At the r2SCAN+rVV10 level, the reaction C2H2(g) → C2H2* (addition to dangling bonds; one C atom bonds to each site) at neighbouring atoms of two dimers in one row (bare Si and bare Si) on clean (001) surface of silicon with 2×1 periodicity (surface cell area 2.36 nm²) shows a zero-point vibrational energy (ZPVE) correction to the adsorption energy of the reactant before it reacts of 0.02 eV.